Calculated properties

HSE06 predicts that hexagonal close-packed Ru (+1.5% [11-20] uniaxial strain) has a DOS within ~0.2 eV of E<sub>F</sub> of 0.628 states/eV per atom, a Fermi velocity averaged over the Fermi surface of 8.144 10⁵ m/s, a ΔE vs. the undeformed cell of 5.456 meV atom⁻¹ and a uniaxial stress (tension positive) of 8.430 GPa.
TM predicts that tetragonal CdCuOS (P4/nmm, No. 129) (under biaxial strain of +1.5% in the (100) plane, other dimensions fixed) has a DOS within ~0.2 eV of E<sub>F</sub> of 0.244 states/eV per atom.
WC predicts that monoclinic BGa<sub>2</sub>InSb<sub>4</sub> (Pm, No. 6) (under biaxial strain of +3% in the (001) plane, other dimensions fixed) (remark: doubtful: the average over energy may be far from the value at the Fermi level itself, and can even change the other way) has a DOS within ~0.2 eV of E<sub>F</sub> of 0.062 states/eV per atom.
HSE06 predicts that monoclinic AgLa<sub>2</sub>Rh<sub>2</sub> (P2/m, No. 10) ((001) plane strained biaxially by -2.4%) has a DOS within ~0.2 eV of E<sub>F</sub> of 0.461 states/eV per atom.
AM05+SOC predicts that LaPdMnGe2 (I-4m2) (+1% biaxial strain in the (110) plane) has a DOS within ~0.2 eV of E<sub>F</sub> of 0.486 states/eV per atom, a largest local spin magnetic moment μ<sub>spin</sub> of 3.503 μB and a highest atom-resolved orbital moment m<sub>L</sub> in absolute value of 0.014 μB.
r2SCAN predicts that infinite-layer CaCuO<sub>2</sub> (+2% [100] uniaxial strain) has a DOS within ~0.2 eV of E<sub>F</sub> of 0.176 states/eV per atom, a Fermi velocity averaged over the Fermi surface of 6.722 10⁵ m/s, a ΔE vs. the undeformed cell of 3.393 meV atom⁻¹ and a uniaxial stress (tension positive) of 4.560 GPa.
optB88-vdW predicts that tetragonal AsNbZr (I4/mmm, No. 139) (in the unit cell of ZrNbSb) has a DOS within ~0.2 eV of E<sub>F</sub> of 0.579 states/eV per atom.
optB86b-vdW gives tetragonal CdRh<sub>5</sub> (P4/mmm, No. 123) a DOS within ~0.2 eV of E<sub>F</sub> of 1.333 states/eV per atom.
LDA predicts that cubic GaIrPdZn (F-43m, No. 216) has a DOS within ~0.2 eV of E<sub>F</sub> of 0.394 states/eV per atom and a Fermi velocity averaged over the Fermi surface of 6.183 10⁵ m/s.
MS-PBEl gives trigonal S<sub>2</sub>Se<sub>3</sub>TeTi<sub>3</sub> (P3m1, No. 156) (applied [11-20]–[1-100] shear of +5.4%) a DOS within ~0.2 eV of E<sub>F</sub> of 0.294 states/eV per atom.
HSE06 gives cubic Rh<sub>3</sub>V (Pm-3m, No. 221) (+1.2% [001] uniaxial strain) a DOS within ~0.2 eV of E<sub>F</sub> of 0.385 states/eV per atom, a Fermi velocity averaged over the Fermi surface of 6.492 10⁵ m/s, a ΔE vs. the undeformed cell of 1.957 meV atom⁻¹ and a uniaxial stress (tension positive) of 4.026 GPa.
r2SCAN+SOC gives tetragonal TaTiZn<sub>4</sub> (P4/mmm, No. 123) a DOS within ~0.2 eV of E<sub>F</sub> of 0.433 states/eV per atom.